r²SCAN + transition-state theory with r²SCAN vibrations predicts that ruthenium monoaluminide (No. 221) (stoichiometric crystal) (remark: this method missed its lab check on diffusion in compounds; uses lower magnetic states in which it wasn't relaxed; a lower path may exist) has a -d ln D/d(1/k_BT) at 300 °C, D being the net-transport (not tracer) diffusivity of Ru of 3.60 eV, a base-10 logarithm of the net-transport diffusion coefficient of ruthenium, as distinct from its tracer value, in cm²/s at 100 °C of -50.1, a base-10 logarithm of the net-transport diffusion coefficient of ruthenium, as distinct from its tracer value, in cm²/s at 300 °C of -33.1, a base-10 logarithm of the net-transport diffusion coefficient of ruthenium, as distinct from its tracer value, in cm²/s at 400 °C of -28.4, a diffusion prefactor D_0 for net transport of ruthenium, not tracer of 0.03 cm²/s and a V_a of D_Ru (net-transport diffusivity, not tracer) of 1.11 atomic volumes.
RPBE + transition-state theory with r²SCAN vibrations predicts that ruthenium monosilicide (No. 221) (0.2 at.% excess Ru) (remark: the same calculation in r2SCAN missed its lab check on diffusion in compounds; a lower path may exist) has a -d ln D/d(1/k_BT) at 300 °C, D being the net-transport (not tracer) diffusivity of Ru of 3.72 eV, a base-10 logarithm of the net-transport diffusion coefficient of ruthenium, as distinct from its tracer value, in cm²/s at 100 °C of -49.2, a base-10 logarithm of the net-transport diffusion coefficient of ruthenium, as distinct from its tracer value, in cm²/s at 300 °C of -31.7 and a base-10 logarithm of the net-transport diffusion coefficient of ruthenium, as distinct from its tracer value, in cm²/s at 400 °C of -26.9.